Calculated properties

crystal	symmetry	system	theory	nearest-neighbour distance d_NN of Na (neighbour: Se), charge +1 [Å]
As1 Ge1 Se1	#52	point defect Na_i	DD-RSH-CAM	2.74